Computed values

crystal & symmetry & system & theory & calculated VBM–CBM gap [eV] \\
\hline
WAlO$_4$ & C2/m & +1% biaxial strain in the (010) plane, other dimensions held & DD-r2SCANH & 2.81 \\
BSeCl & Amm2 & -1% uniaxial strain along [010] & r2SCAN+rVV10 & 2.21 \\